crystal, space group, case, theory, result
4H-carborundum, -, "C antisite on the Si site paired with a native C interstitial (C_Si–C_i), 4H, Si(k) site, q = +1, S = 1/2, approx. Cs symmetry", DD-PBE0 on HSE06 geometries, total net spin on carbon atoms 0.80 electrons; total net spin on silicon atoms 0.20 electrons
cubic carbon (C), No. 227, "Sc on a lattice site (ScC), charge state 0, total spin 1/2, point group approx. Cs", HSE06, total net spin on carbon atoms 0.89 electrons; total net spin on scandium atoms 0.11 electrons
beta-gallia, No. 12, "substitutional C impurity at the O site paired with a substitutional Si impurity at the Ga site (CO–SiGa), 0 charge state, total spin 1/2, 4-coordinate Ga site (average Ga–O distance 1.84 Å) and 3-coordinate O site (average O–Ga distance 1.87 Å), approximate point group C1", PBEsol on HSE06 geometries, total net spin on carbon atoms 0.75 electrons; total net spin on gallium atoms 0.02 electrons; total net spin on oxygen atoms 0.20 electrons; total net spin on silicon atoms 0.03 electrons